DFT results

Zr3Co2Zn [P4/mmm]
functional: HISS
N(E) within ~0.4 eV of EF: 0.472 states/eV per atom

Co5Ni2Al5 [C2], neutral Co on the Ni site (Co_Ni), 36-atom cell, from the pure elements
functional: DFT (PBEsol)
E_f: 0.27 eV

(1 1 0)-oriented FePtCu2 surface [P4mm], 7.6 Å film
functional: hybrid DFT (HSE06)
calculated E_gap: 0.00 eV

RhIn5 [I4/mcm], Sn substituting for In (10-fold site), 1 in 20
functional: DFT (PBEsol)
remark: doubtful
N(E) within ~0.4 eV of EF: 0.388 states/eV per atom

Rb2VAs2 [Ibam], Bi substitutional on vanadium (Bi_V), 1 in 6
functional: r²SCAN+rVV10
remark: doubtful: it includes the strain energy of another functional's geometry
ΔE_sub: 1.40 eV

ordered Na2CaGeI0.25Cl5.75 [P1]
functional: hybrid DFT (HSE06)
calculated widest DOS gap near the Fermi level EF: 4.700 eV
calculated E_LUMO − E_HOMO: 4.700 eV

(0 1 0)-oriented Ti7Nb3 surface [C2/m], 9.2 Å film
functional: DFT (PBEsol)
workfunction: 4.52 eV

(0 1 0)-oriented ordered Ga0.8Al0.2P0.8Sb0.2 surface [Cm], 3.9 Å film
functional: DFT (r2SCAN)
electron affinity χ: 3.61 eV